Q: What does GGA-PBEsol give for a neutral Te vacancy (4-fold site) in Sc3Te4 [Pbam] (28-atom cell)?
A: The density of states within about 0.4 eV of the Fermi level is 0.551 states/eV per atom.

Task: estimate the r²SCAN result for orthorhombic niobium carbide (Nb2C) [Pbcn].
Answer: density of states within about 0.4 eV of the Fermi level 0.478 states/eV per atom

Task: estimate the SG4 result for a neutral Sc vacancy (14-fold site) in orthorhombic Sc-Ni-Al compound Sc2NiAl [Pmm2] (32-atom cell).
Answer: density of states within about 0.4 eV of the Fermi level 0.701 states/eV per atom

Q: What does r²SCAN give for Cd substituting for Ag in LaPt4Ag [F-43m] (1 in 4)?
A: The density of states within about 0.4 eV of the Fermi level is 0.529 states/eV per atom.

Q: What does GGA-PBEsol give for a neutral Ba vacancy (next to 3 Ir and 3 Zn) in hexagonal Ba-Ir-Cu-Zn compound Ba4IrCuZn2 [P-6m2] (32-atom cell)?
A: The density of states within about 0.4 eV of the Fermi level is 0.686 states/eV per atom.

Task: estimate the HSE result for orthorhombic ordered Hf0.5Zr0.5Ag [Cmm2].
Answer: density of states within about 0.4 eV of the Fermi level 0.435 states/eV per atom

Task: estimate the HSE result for monoclinic strontium gold antimonide (Sr2Au2Sb) [C2/m].
Answer: density of states within about 0.4 eV of the Fermi level 0.389 states/eV per atom

Q: What does HSE give for a neutral Mn antisite on the Si site (4-fold site) in tetragonal lanthanum yttrium manganese silicide (LaYMn4Si4) [P4/mmm] (30-atom cell)?
A: The density of states within about 0.4 eV of the Fermi level is 0.424 states/eV per atom, the spin polarisation near the Fermi level is -20.57 %, the net spin moment of the cell is 48.18 μB and the largest spin moment on one atom is 3.895 μB.

Task: estimate the N12 result for a substitutional Na impurity at the Cd site (site 3 of 3) in tetragonal copper cadmium indium oxide (CuCd6InO8) [P-42m] (1 in 12).
Answer: density of states within about 0.4 eV of the Fermi level 0.243 states/eV per atom, spin polarisation near the Fermi level -51.21 %, net spin moment of the cell 1.314 μB and largest spin moment on one atom 0.399 μB

Task: estimate the HSE result for hexagonal tungsten nitride (W2N3) [P6_3/mmc].
Answer: density of states within about 0.4 eV of the Fermi level 0.266 states/eV per atom

Task: estimate the GAM result for hexagonal iridium boride (IrB3) [P-6m2].
Answer: density of states within about 0.4 eV of the Fermi level 0.434 states/eV per atom

Q: What does GGA-PBEsol give for a substitutional Au impurity at the Nb site (11-fold site) in tetragonal niobium silicide (Nb5Si3) [I4/mcm] (10% Au)?
A: The density of states within about 0.4 eV of the Fermi level is 0.461 states/eV per atom.

Task: estimate the GGA-PBEsol result for a neutral C interstitial in YCu4Ga8 [C2/m] (26-atom cell).
Answer: density of states within about 0.4 eV of the Fermi level 0.274 states/eV per atom

Task: estimate the vdW-DF3-opt1 result for a neutral native In interstitial in rhombohedral indium sulfide (In2S) [R-3m] (24-atom cell).
Answer: density of states within about 0.4 eV of the Fermi level 0.317 states/eV per atom

Task: estimate the GGA-PBEsol result for tetragonal S4 Sc5 Si1 [I4/m].
Answer: density of states within about 0.4 eV of the Fermi level 0.406 states/eV per atom, shear modulus (Hill average) 62.49 GPa, Young's modulus (Hill average) 155.6 GPa, elastic constant C11 219.0 GPa, elastic constant C12 53.36 GPa and elastic constant C13 31.21 GPa

Task: estimate the r²SCAN result for monoclinic Ti-Cu-Al compound TiCu7Al5 [C2].
Answer: density of states within about 0.4 eV of the Fermi level 0.339 states/eV per atom

Task: estimate the HSE06+D3(BJ) result for TiMo3S8 [Pmm2].
Answer: density of states within about 0.4 eV of the Fermi level 0.177 states/eV per atom

Q: What does r2SCAN+SOC give for Pd5AuAs [P4/mmm]?
A: The density of states within about 0.4 eV of the Fermi level is 0.499 states/eV per atom.

Task: estimate the r2SCAN+rVV10 result for Zr4TiNbN6 [P3m1].
Answer: density of states within about 0.4 eV of the Fermi level 0.372 states/eV per atom

Q: What does N12 give for Mg4La2IrCu [Amm2]?
A: The density of states within about 0.4 eV of the Fermi level is 0.639 states/eV per atom.

Task: estimate the r2SCAN+SOC result for a substitutional Zn impurity at the Au site (next to 2 Ni and 6 Sn) in trigonal Ni-Au-Cu-Sn compound Ni2Au3CuSn6 [P-31m] (1 in 9).
Answer: density of states within about 0.4 eV of the Fermi level 0.379 states/eV per atom

Task: estimate the AM05 result for a neutral Pd vacancy (next to 3 Si) in triclinic strontium palladium silicide (Sr3Pd3Si) [P-1] (28-atom cell).
Answer: density of states within about 0.4 eV of the Fermi level 0.500 states/eV per atom

Task: estimate the r2SCAN+rVV10 result for N substituting for O (next to 2 Al) in Ca2MnAlO5 [Ima2] (1 in 20).
Answer: density of states within about 0.4 eV of the Fermi level 0.075 states/eV per atom, spin polarisation near the Fermi level 99.94 %, net spin moment of the cell 15 μB and largest spin moment on one atom 3.335 μB

Q: What does HSE give for a neutral Au vacancy (next to 12 Au) in tetragonal Au-Cu compound Au4Cu [I4/mmm] (25-atom cell)?
A: The density of states within about 0.4 eV of the Fermi level is 0.218 states/eV per atom.

Q: What does r²SCAN give for a neutral Te vacancy in hexagonal titanium platinum telluride (Ti6PtTe2) [P-62m] (27-atom cell)?
A: The density of states within about 0.4 eV of the Fermi level is 0.978 states/eV per atom.

Q: What does HSE give for a neutral Sn vacancy in tetragonal strontium palladium tin arsenide (SrPd2SnAs) [P4/nmm] (30-atom cell)?
A: The density of states within about 0.4 eV of the Fermi level is 0.345 states/eV per atom.

Q: What does r²SCAN give for Ni substituting for Al (site 3 of 3) in FeAl6 [Cmcm] (1 in 24)?
A: The density of states within about 0.4 eV of the Fermi level is 0.303 states/eV per atom.

Q: What does vdW-DF2 give for monoclinic Au-Ag-Ga compound Au2Ag7Ga2 [C2/m]?
A: The density of states within about 0.4 eV of the Fermi level is 0.266 states/eV per atom.

Q: What does GGA-PBEsol give for orthorhombic cobalt nickel silicide (Co3Ni3Si4) [Pmm2]?
A: The density of states within about 0.4 eV of the Fermi level is 0.738 states/eV per atom, the spin polarisation near the Fermi level is -16.91 % and the largest spin moment on one atom is 0.590 μB.

Task: estimate the MS-PBEl result for Ag2Ta2Se5S [Cm].
Answer: density of states within about 0.4 eV of the Fermi level 0.080 states/eV per atom

Task: estimate the GGA-PBEsol result for a neutral Sc vacancy (next to 1 Al, 7 Mg and 6 Sc) in orthorhombic Mg-Sc-Al compound Mg5Sc6Al [Cmmm] (36-atom cell).
Answer: density of states within about 0.4 eV of the Fermi level 1.018 states/eV per atom

Q: What does SG4 give for Sr2CaCu2 [P4/mbm]?
A: The density of states within about 0.4 eV of the Fermi level is 0.647 states/eV per atom.